First-principles data

Calculations on the band of the skeletal bend at C bonded to O and Ru (mixed with the skeletal bend at Ru bonded to seven C and O; the 3rd highest in wavenumber of 3 such; one mode per cell) at the reacting site after the step O-H* + RuCpEt(CO)2 → O-Ru(C5H5)(CO)2* + C2H6 on α-cristobalite SiO2(101) surface with 4.9 single silanol groups per nm² (1.6 nm² cell) with rev-vdW-DF2 (remark: not checked against measurements; the product may have lower forms) yield an infrared intensity (per cell, field normal to the surface) of 4.9 km/mol.
With PBEsol, we obtain for the band of the torsion of SiH bonded to Si (mixed with the bend of H bonded to two Si; one mode per cell) at the reacting site after the step SiH3* → SiH* + H2(g) (at two bonded surface atoms (Si-SiH3 and Si-H)) on (110)-oriented silicon with hydrogen surface termination outside the reaction site (1.3 nm² cell) (remark: not checked against measurements; the product may have lower forms) an infrared intensity (per cell, field normal to the surface) of 0.7 km/mol.
Calculations on the band of the skeletal bend at CH bonded to two C, Pt and Ru (mixed with the bend of CH bonded to two C, Pt and Ru; the higher in wavenumber of 2 such; one mode per cell) at the reacting site after the step Pt(MeCp)Me3 → C9H15Pt* + H* (Pt(MeCp)Me3 dissociates at a C-H bond of the ring's methyl) on bare Ru(0001) (1.0 nm² cell) with rev-vdW-DF2 (remark: not checked against measurements; the product may have lower forms) yield an infrared intensity (per cell, field normal to the surface) of 0.5 km/mol.
With rev-vdW-DF2, we obtain for the band of the N-H stretch of hydrogen-bonded NH2 bonded to Hf and Si (the lower in wavenumber of 2 such; one mode per cell) at the reacting site before the step N-HfCl2(NH2)* + NH3 → N-HfCl(NH2)2* + HCl (earlier: HfCl4 binds at N-H and loses Cl as HCl, then NH3 replaces the grafted group's Cl with NH2, releasing HCl) on β-Si3N4(0001) with 6.0 NH2 and 6.0 NH per nm² (1.5 nm² cell) (remark: not checked against measurements) an infrared intensity (per cell, field normal to the surface) of 13 km/mol.
Calculations on the band of the rock of CH3 bonded to N (mixed with the antisymmetric N-C stretch of CH3 bonded to N; the lower in wavenumber of 2 such; 3 modes per cell) at the reacting site after the step SiMe3(NMe2) → SiMe3* + NMe2* on bare monoclinic HfO2(-111) (1.3 nm² cell) with PBEsol (remark: not checked against measurements; the product may have lower forms; rough, from few k-points) yield an infrared intensity (per cell, summed over both in-plane directions) of 79 km/mol.
With r2SCAN+rVV10, we obtain for the band of the O-H stretch of OH bonded to Ga and Mo (one mode per cell) at the reacting site before the step O-MoO2Cl* + H2O → O-MoO2(OH)* + HCl (earlier: MoO2Cl2 binds at O-H and loses Cl as HCl) on a-InGaZnO4 terminated by OH at an areal density of 6.9 nm⁻² (1.2 nm² cell) (remark: not checked against measurements; one small patch, and a learned potential made the glass) an infrared intensity (per cell, field normal to the surface) of 18 km/mol.
Calculations on the band of the skeletal bend at N bonded to two C and two Mo (the higher in wavenumber of 2 such; one mode per cell) at the reacting site after the step NMe2* → MeN=CH2* + H* (earlier: NMe2 is adsorbed alone) on bare Mo(110) surface (1.1 nm² cell) with rev-vdW-DF2 (remark: not checked against measurements; the product may have lower forms) yield an infrared intensity (per cell, field normal to the surface) of 0.0 km/mol.
Calculations on the band of the antisymmetric Al-O stretch of O bonded to three Al and Mo (the higher in wavenumber of 2 such; one mode per cell) at the reacting site after the step MoF6 → MoF5* + F* on bare α-Al2O3(0001) (1.4 nm² cell) with PBEsol (remark: not checked against measurements; the product may have lower forms; rough, from few k-points) yield an infrared intensity (per cell, summed over both in-plane directions) of 180 km/mol.
With PBEsol, we obtain for the band of the symmetric Ir-C stretch of CH bonded to two C and Ir (one mode per cell) at the reacting site before the step C5H5* + H* → CpH (earlier: CpH dissociates at a bond to H) on bare Ir(111) surface (1.0 nm² cell) (remark: not checked against measurements) an infrared intensity (per cell, field normal to the surface) of 2.2 km/mol.